First-principles data

A Ga atom (bonded to 4 O; 3.91 Å from the defect) at an O vacancy holding one H (charge -1; as H on metal; the missing O was bonded to 2 In, 1 Ga and 1 Zn; nearest metals Ga at 1.8 Å, Zn at 1.9 Å, In at 2.3 Å, In at 3.5 Å and In at 3.6 Å) in a-InGaZnO4 (cooling rate 270 K/ps) was studied in LAK on r2SCAN geometries (remark: such values missed their lab check; a learned potential made the glass; metals trap two of the electrons, and in HSE06 such forms are almost never as stable as charge +1; includes a lasting rearrangement of the glass), where its ⁷¹Ga C_Q equals 17.9 MHz.